First-principles data

| Crystal | System | Functional | Remark | 0 K thermochemical limit for the reaction [eV] |
|---|---|---|---|---|
| gas-phase dissociative ionization e⁻ + GaMe2(NC4H8) → GaMe2⁺ + NC4H8 + 2 e⁻ | ligand: pyrrolidino | r2SCAN-D4//ωB97X-D3(BJ) | not checked against measurements | 9.12 |